{"compound": "CuPt-ordered In0.5Ga0.5As", "space_group": "R3m", "method": "r2SCAN+rVV10", "Pugh ratio (K/G)": 1.84, "longitudinal sound velocity [km s⁻¹]": 4.53, "transverse sound velocity [km s⁻¹]": 2.54, "average elastic wave velocity v_m [km s⁻¹]": 2.83, "Debye temperature θ_D [K]": 287, "minimal lattice thermal conductivity (k_min) [W/m·K]": 0.62}
{"compound": "C20H12Cl2HgN2", "space_group": "P2/c", "method": "r2SCAN+rVV10", "effective mass of electrons at an angle of 13° to [10−1] [m_e]": 4.9, "electron m* (∥ b) [m_e]": 14, "conduction-band effective mass along the [101] axis [m_e]": 33}
{"compound": "C18H15N3O", "space_group": "P21", "method": "r2SCAN + spin-orbit coupling", "spin splitting ΔE_VB [meV]": 0.00, "spin splitting Δ_CB [meV]": 0.00}
{"compound": "Ni2RhPtGe2", "space_group": "P4mm", "method": "r2SCAN", "C11 [GPa]": 255, "C12 [GPa]": 182, "C13 [GPa]": 168, "C33 [GPa]": 341, "C44 [GPa]": 56.9, "C66 [GPa]": 95.7}
{"compound": "Fe5YB2", "space_group": "Immm", "method": "r2SCAN", "per-atom electron population of the occupied Y(4d) states": 2.3, "centroid of the occupied Y 4d PDOS (E_F = 0) [eV]": -2.50, "per-atom electron population of the occupied Fe(3d) states": 6.7, "centroid of the occupied Fe 3d PDOS (E_F = 0) [eV]": -2.58, "per-atom electron population of the occupied B(2p) states": 2.8, "centroid of the occupied B 2p PDOS (E_F = 0) [eV]": -3.66}
{"compound": "K3Sc3SnS8", "space_group": "R-3m", "method": "r2SCAN", "calculated E_g^dir [eV]": 0.94, "bandgap calculated with spin–orbit coupling (SOC) [eV]": 0.91}
{"compound": "C13H16O", "space_group": "Cc", "method": "r2SCAN+rVV10 shifted to the HSE06 gap", "refractive index n for 589 nm light polarised at 42° to the c axis": 1.70, "refractive index at 589 nm for light polarized along b": 1.77, "refractive index at 589 nm for light polarized at 27° to a": 1.79}
{"compound": "ErPbCsBr6", "space_group": "P312", "method": "r2SCAN+rVV10 shifted to the HSE06 gap", "static index of refraction (electronic only)": 1.83, "high-frequency dielectric constant": 3.34, "optical constant n at 589 nm": 1.88, "Δn(λ → ∞)": 0.039, "refractive-index anisotropy at 589 nm": 0.047, "reciprocal dispersive power": 22}
{"compound": "ZrNaRb2OF5", "space_group": "I4mm", "method": "r2SCAN", "⟨q_Bader⟩(Rb) [e]": 0.90, "⟨q_Bader⟩(Na) [e]": 0.90, "⟨q_Bader⟩(Zr) [e]": 2.70, "⟨q_Bader⟩(O) [e]": -1.28, "⟨q_Bader⟩(F) [e]": -0.82}
{"compound": "Tl2Fe(SO4)2·6H2O Tutton salt", "method": "r2SCAN+U", "per-atom electron population of the occupied H(1s) states": 0.4, "barycentre of the filled part of the H 1s band referenced to the valence band edge E_v [eV]": -8.85, "per-atom electron population of the occupied S(3p) states": 1.2, "barycentre of the filled part of the S 3p band referenced to the valence band edge E_v [eV]": -7.65, "per-atom electron population of the occupied O(2p) states": 5.0, "barycentre of the filled part of the O 2p band referenced to the valence band edge E_v [eV]": -5.03}
{"compound": "Rb3ClF2", "space_group": "Immm", "method": "r2SCAN+rVV10", "mean atoms-in-molecules (AIM) basin volume for Rb [Å³]": 27.1, "mean atoms-in-molecules (AIM) basin volume for Cl [Å³]": 38.7, "mean atoms-in-molecules (AIM) basin volume for F [Å³]": 18.9}
{"compound": "TlBrO4", "space_group": "Pnma", "method": "r2SCAN", "per-atom electron population of the occupied O(2p) states": 4.7, "barycentre of the filled part of the O 2p band referenced to the valence band edge E_v [eV]": -2.44}